First-principles data

r²SCAN run on Th2TiAl3 (R-3m), (11-23) surface finished: electron work function = 3.63 eV